At the DFT (r2SCAN) level, Lu-substituted wurtzite AlN (16.7% cation-site substitution) ((0001)-oriented film at -2% epitaxial strain, biaxial, one Al40Lu8N48 special quasirandom structure, uniform switching through the hexagonal layered (h-BN-type) phase) (remark: the same calculation in r2SCAN+rVV10 missed its lab check; real films switch at far lower fields) shows an intrinsic coercive field from the maximum slope of the switching path, forward of 42.7 MV/cm and an Ec (intrinsic, max. path slope, backward) of 42.4 MV/cm.

At the DFT (LDA) level, In-substituted wurtzite AlN (41.7% cation-site substitution) (fully relaxed, one Al28In20N48 SQS, uniform switching through the layered hexagonal (P6_3/mmc) structure) (remark: the same calculation in r2SCAN+rVV10 missed its lab check; real films switch at far lower fields) shows an intrinsic coercive field from the maximum slope of the switching path, forward of 34.1 MV/cm and an Ec (intrinsic, max. path slope, backward) of 34.7 MV/cm.

According to DFT-PBEsol, polar orthorhombic (Pca21) ZrO2 ((001) orientation, +1% biaxial strain, uniform P reversal, SA pathway (O across the cation planes) via Pbcm) (remark: the same calculation in r2SCAN+rVV10 missed its lab check; real films switch at far lower fields) has an intrinsic coercive field from the maximum slope of the switching path, forward of 14.4 MV/cm and an Ec (intrinsic, max. path slope, backward) of 14.1 MV/cm.

At the r²SCAN+rVV10 level, Be-substituted wurtzite Zn0.67Mg0.33O (8.33% cation-site substitution) (fully relaxed, one Zn28Mg16Be4O48 SQS, uniform switching through the layered hexagonal (P6_3/mmc) structure) (remark: this method missed its lab check; real films switch at far lower fields) shows an intrinsic coercive field from the maximum slope of the switching path, forward of 13.8 MV/cm and an Ec (intrinsic, max. path slope, backward) of 14.3 MV/cm.

According to r²SCAN+rVV10, Y,F-codoped polar orthorhombic ZrO2 (Pca2₁) with Y on 12.5% of cation sites and F on 6.25% of anion sites (zero external stress, single Zr28Y4O60F4 SQS cell, concerted ferroelectric switching by O migration across the cation layers via Pbcm) (remark: this method missed its lab check; real films switch at far lower fields) has an intrinsic coercive field from the maximum slope of the switching path, forward of 13.7 MV/cm and an Ec (intrinsic, max. path slope, backward) of 13.7 MV/cm.

At the DFT (LDA) level, Y-substituted wurtzite GaN (33.3% cation-site substitution) (fully relaxed, one Ga32Y16N48 SQS, uniform switching through the layered hexagonal (P6_3/mmc) structure) (remark: the same calculation in r2SCAN+rVV10 missed its lab check; real films switch at far lower fields) shows an intrinsic coercive field from the maximum slope of the switching path, forward of 21.7 MV/cm and an Ec (intrinsic, max. path slope, backward) of 22.2 MV/cm.

According to DFT-PBEsol, B-substituted wurtzite GaN (16.7% cation-site substitution) ((0001)-oriented film at -3% epitaxial strain, biaxial, one Ga40B8N48 special quasirandom structure, uniform switching through the hexagonal layered (h-BN-type) phase) (remark: the same calculation in r2SCAN+rVV10 missed its lab check; real films switch at far lower fields) has an intrinsic coercive field from the maximum slope of the switching path, forward of 48.9 MV/cm and an Ec (intrinsic, max. path slope, backward) of 46.7 MV/cm.

According to r²SCAN+rVV10, polar orthorhombic Hf0.5Zr0.5O2 containing Ge on 6.25% of cation sites and uncompensated V_O on 3.12% of O sites (zero external stress, single Hf15Zr15Ge2O62 SQS cell, concerted ferroelectric switching by O migration across the cation layers via Pbcm) (remark: this method missed its lab check; real films switch at far lower fields) has an intrinsic coercive field from the maximum slope of the switching path, forward of 13.5 MV/cm and an Ec (intrinsic, max. path slope, backward) of 13.8 MV/cm.

At the DFT-PBEsol level, polar orthorhombic (Pca21) HfO2 with In on 6.25% of the cation sites and Ta on 6.25% of the cation sites (stress-free, one quasi-random Hf28In2Ta2O64 cell, uniform polarization reversal through the tetragonal structure) (remark: the same calculation in r2SCAN+rVV10 missed its lab check; real films switch at far lower fields) shows an intrinsic coercive field from the maximum slope of the switching path, forward of 17.1 MV/cm and an Ec (intrinsic, max. path slope, backward) of 17.3 MV/cm.

According to DFT (r2SCAN), polar orthorhombic (Pca21) Hf0.75Zr0.25O2 (zero external stress, single Hf24Zr8O64 SQS cell, concerted ferroelectric switching by O migration across the cation layers via Pbcm) (remark: the same calculation in r2SCAN+rVV10 missed its lab check; real films switch at far lower fields) has an intrinsic coercive field from the maximum slope of the switching path, forward of 17.3 MV/cm and an Ec (intrinsic, max. path slope, backward) of 17.3 MV/cm.

At the r²SCAN+rVV10 level, Gd-substituted wurtzite GaN (8.33% cation-site substitution) ((0001)-oriented film at -1% epitaxial strain, biaxial, one Ga44Gd4N48 special quasirandom structure, uniform switching through the hexagonal layered (h-BN-type) phase) (remark: this method missed its lab check; real films switch at far lower fields) shows an intrinsic coercive field from the maximum slope of the switching path, forward of 45.1 MV/cm and an Ec (intrinsic, max. path slope, backward) of 45.1 MV/cm.

According to DFT-PBEsol, wurtzite AlN with Mg on 16.7% of the cation sites and Ti on 16.7% of the cation sites (stress-free, one quasi-random Al32Mg8Ti8N48 cell, uniform polarization reversal through the layered hexagonal structure) (remark: the same calculation in r2SCAN+rVV10 missed its lab check; real films switch at far lower fields) has an intrinsic coercive field from the maximum slope of the switching path, forward of 12.3 MV/cm and an Ec (intrinsic, max. path slope, backward) of 12.0 MV/cm.

At the DFT (r2SCAN) level, wurtzite GaN co-doped with Zn (8.33% of cation sites) and Hf (8.33% of cation sites) (fully relaxed, one Ga40Zn4Hf4N48 SQS, uniform switching through the layered hexagonal (P6_3/mmc) structure) (remark: the same calculation in r2SCAN+rVV10 missed its lab check; real films switch at far lower fields) shows an intrinsic coercive field from the maximum slope of the switching path, forward of 30.9 MV/cm and an Ec (intrinsic, max. path slope, backward) of 29.8 MV/cm.

According to DFT (LDA), polar orthorhombic (Pca21) HfO2 with Yb on 6.25% of the cation sites and compensating vacancies on 1.56% of the O sites (stress-free, one quasi-random Hf30Yb2O63 cell, uniform polarization reversal through the tetragonal structure) (remark: the same calculation in r2SCAN+rVV10 missed its lab check; the tetragonal structure is distorted; real films switch at far lower fields) has an intrinsic coercive field from the maximum slope of the switching path, forward of 17.6 MV/cm and an Ec (intrinsic, max. path slope, backward) of 13.4 MV/cm.

According to DFT (r2SCAN), Ga-substituted wurtzite Al0.75Sc0.25N (16.7% cation-site substitution) ((0001)-oriented film at -3% epitaxial strain, biaxial, one Al28Sc12Ga8N48 special quasirandom structure, uniform switching through the hexagonal layered (h-BN-type) phase) (remark: the same calculation in r2SCAN+rVV10 missed its lab check; real films switch at far lower fields) has an intrinsic coercive field from the maximum slope of the switching path, forward of 45.8 MV/cm and an Ec (intrinsic, max. path slope, backward) of 46.4 MV/cm.

At the DFT-PBEsol level, polar orthorhombic (Pca21) ZrO2 with Y on 6.25% of the cation sites and compensating vacancies on 1.56% of the O sites ((001) film at -1% biaxial strain, one quasi-random Zr30Y2O63 cell, uniform polarization reversal with oxygen crossing the cation planes, through Pbcm) (remark: the same calculation in r2SCAN+rVV10 missed its lab check; real films switch at far lower fields) shows an intrinsic coercive field from the maximum slope of the switching path, forward of 16.0 MV/cm and an Ec (intrinsic, max. path slope, backward) of 15.2 MV/cm.

According to r²SCAN+rVV10, Hf0.5Zr0.5O2:(Sc,Ta) in the polar Pca2₁ phase, on 12.5% and 12.5% of cation sites respectively (σ = 0, one Hf12Zr12Sc4Ta4O64 SQS supercell, coherent polarization reversal with polar/spacer layer exchange) (remark: this method missed its lab check; another path to the same state is lower; real films switch at far lower fields) has an intrinsic coercive field from the maximum slope of the switching path, forward of 13.5 MV/cm and an Ec (intrinsic, max. path slope, backward) of 14.0 MV/cm.

According to r²SCAN+rVV10, Sc-substituted wurtzite GaN (50% cation-site substitution) ((0001)-oriented film at +3% epitaxial strain, biaxial, one Ga24Sc24N48 special quasirandom structure, uniform switching through the hexagonal layered (h-BN-type) phase) (remark: this method missed its lab check; real films switch at far lower fields) has an intrinsic coercive field from the maximum slope of the switching path, forward of 8.1 MV/cm and an Ec (intrinsic, max. path slope, backward) of 7.9 MV/cm.

At the DFT-PBEsol level, vacancy-compensated Mg-doped wurtzite Al0.75Sc0.25N (Mg on 12.5% of cation sites, vacancies on 4.17% of N sites) (fully relaxed, one Al30Sc12Mg6N46 SQS, uniform switching through the layered hexagonal (P6_3/mmc) structure) (remark: the same calculation in r2SCAN+rVV10 missed its lab check; real films switch at far lower fields) shows an intrinsic coercive field from the maximum slope of the switching path, forward of 9.3 MV/cm and an Ec (intrinsic, max. path slope, backward) of 4.8 MV/cm.

According to r²SCAN+rVV10, Pca2₁ Hf0.5Zr0.5O2 with 6.25% Ti on the cation sites ((111) film, +3% biaxial strain, Hf15Zr15Ti2O64 SQS cell, homogeneous polarization switching via Pbcm with O crossing the cation planes) (remark: this method missed its lab check; real films switch at far lower fields) has an intrinsic coercive field from the maximum slope of the switching path, forward of 14.9 MV/cm and an Ec (intrinsic, max. path slope, backward) of 16.0 MV/cm.

According to r²SCAN+rVV10, Sc-substituted wurtzite GaN (33.3% cation-site substitution) ((0001)-oriented film at +3% epitaxial strain, biaxial, one Ga32Sc16N48 special quasirandom structure, uniform switching through the hexagonal layered (h-BN-type) phase) (remark: this method missed its lab check; real films switch at far lower fields) has an intrinsic coercive field from the maximum slope of the switching path, forward of 16.5 MV/cm and an Ec (intrinsic, max. path slope, backward) of 16.5 MV/cm.

According to DFT (r2SCAN), wurtzite AlN co-doped with Be on 4.17% of cation sites and O on 4.17% of anion sites (fully relaxed, one Al46Be2N46O2 SQS, uniform switching through the layered hexagonal (P6_3/mmc) structure) (remark: the same calculation in r2SCAN+rVV10 missed its lab check; real films switch at far lower fields) has an intrinsic coercive field from the maximum slope of the switching path, forward of 31.9 MV/cm and an Ec (intrinsic, max. path slope, backward) of 32.4 MV/cm.

At the r²SCAN+rVV10 level, Pca2₁ ZrO2 with 3.12% Sr on cation sites, compensated by vacancies on 1.56% of O sites ((111) film, +2% biaxial strain, Zr31SrO63 SQS cell, homogeneous polarization switching via Pbcm with O crossing the cation planes) (remark: this method missed its lab check; real films switch at far lower fields) shows an intrinsic coercive field from the maximum slope of the switching path, forward of 16.0 MV/cm and an Ec (intrinsic, max. path slope, backward) of 14.2 MV/cm.

According to r²SCAN+rVV10, polar orthorhombic (Pca21) ZrO2 with Y on 3.12% of the cation sites, Sc on 3.12% of the cation sites and compensating vacancies on 1.56% of the O sites (stress-free, one quasi-random Zr30YScO63 cell, uniform polarization reversal through the tetragonal structure) (remark: this method missed its lab check; real films switch at far lower fields) has an intrinsic coercive field from the maximum slope of the switching path, forward of 8.4 MV/cm and an Ec (intrinsic, max. path slope, backward) of 7.4 MV/cm.

According to DFT-PBEsol, B-substituted wurtzite GaN (8.33% cation-site substitution) ((0001)-oriented film at +2% epitaxial strain, biaxial, one Ga44B4N48 special quasirandom structure, uniform switching through the hexagonal layered (h-BN-type) phase) (remark: the same calculation in r2SCAN+rVV10 missed its lab check; real films switch at far lower fields) has an intrinsic coercive field from the maximum slope of the switching path, forward of 35.4 MV/cm and an Ec (intrinsic, max. path slope, backward) of 35.6 MV/cm.

At the DFT (LDA) level, Pca2₁ ZrO2 with 6.25% Sc on cation sites, compensated by vacancies on 1.56% of O sites (film orientation (111), biaxial strain -1%, one Zr30Sc2O63 SQS, switching path: uniform, via tetragonal) (remark: the same calculation in r2SCAN+rVV10 missed its lab check; probably an upper bound; real films switch at far lower fields) shows an intrinsic coercive field from the maximum slope of the switching path, forward of 8.2 MV/cm and an Ec (intrinsic, max. path slope, backward) of 8.7 MV/cm.

At the r²SCAN+rVV10 level, Pca2₁ HfO2 with 3.12% Ni on cation sites, compensated by vacancies on 1.56% of O sites (zero external stress, single Hf31NiO63 SQS cell, concerted ferroelectric switching by O migration across the cation layers via Pbcm) (remark: this method missed its lab check; real films switch at far lower fields) shows an intrinsic coercive field from the maximum slope of the switching path, forward of 17.1 MV/cm and an Ec (intrinsic, max. path slope, backward) of 17.2 MV/cm.

At the DFT (LDA) level, Pca2₁ Hf0.5Zr0.5O2 with 6.25% La on cation sites, compensated by vacancies on 1.56% of O sites ((001)-oriented film at -1% epitaxial strain, biaxial, one Hf15Zr15La2O63 special quasirandom structure, uniform switching in which polar layers become spacers and vice versa) (remark: the same calculation in r2SCAN+rVV10 missed its lab check; real films switch at far lower fields) shows an intrinsic coercive field from the maximum slope of the switching path, forward of 11.0 MV/cm and an Ec (intrinsic, max. path slope, backward) of 4.1 MV/cm.

At the DFT (r2SCAN) level, Gd,Ge-codoped polar orthorhombic (Pca2_1) Hf0.5Zr0.5O2 with Gd on 6.25% and Ge on 3.12% of the cation sites and compensating vacancies on 1.56% of the O sites (fully relaxed, one Zr15Hf14Gd2GeO63 SQS, uniform switching through the tetragonal P4_2/nmc structure) (remark: the same calculation in r2SCAN+rVV10 missed its lab check; real films switch at far lower fields) shows an intrinsic coercive field from the maximum slope of the switching path, forward of 7.7 MV/cm and an Ec (intrinsic, max. path slope, backward) of 5.9 MV/cm.

According to DFT (r2SCAN), Pca2₁ Hf0.5Zr0.5O2 with 18.8% Ti on the cation sites (σ = 0, one Hf13Zr13Ti6O64 SQS supercell, coherent polarization reversal with polar/spacer layer exchange) (remark: the same calculation in r2SCAN+rVV10 missed its lab check; real films switch at far lower fields) has an intrinsic coercive field from the maximum slope of the switching path, forward of 7.5 MV/cm and an Ec (intrinsic, max. path slope, backward) of 9.2 MV/cm.

At the DFT (LDA) level, polar orthorhombic (Pca21) HfO2 ((101) film at +2% in-plane biaxial strain, single-domain switching via the tetragonal structure) (remark: the same calculation in r2SCAN+rVV10 missed its lab check; real films switch at far lower fields) shows an intrinsic coercive field from the maximum slope of the switching path, forward of 15.6 MV/cm and an Ec (intrinsic, max. path slope, backward) of 15.6 MV/cm.

According to DFT (LDA), polar orthorhombic (Pca21) HfO2 with Ga on 12.5% of the cation sites and Nb on 12.5% of the cation sites (stress-free, one quasi-random Hf24Ga4Nb4O64 cell, uniform polarization reversal through the tetragonal structure) (remark: the same calculation in r2SCAN+rVV10 missed its lab check; the tetragonal structure is distorted; real films switch at far lower fields) has an intrinsic coercive field from the maximum slope of the switching path, forward of 9.3 MV/cm and an Ec (intrinsic, max. path slope, backward) of 14.2 MV/cm.